First-principles data

compound  case  method  remark  infrared band strength per cell, summed over the two in-plane axes [km/mol]
hydroxylated α-cristobalite SiO2(101) (single silanols, 4.9 OH/nm²)  band of the O-H stretch of hydrogen-bonded OH bonded to Si (one mode per cell) at the reacting site before the step O-HfCl(OH)2* + H2O → O-Hf(OH)3* + HCl (earlier: HfCl4 binds at O-H and loses Cl as HCl, then H2O replaces the grafted group's Cl with OH, releasing HCl (twice)), in-plane cell area of 1.6 nm²  PBEsol  not checked against measurements; rough, from few k-points  1600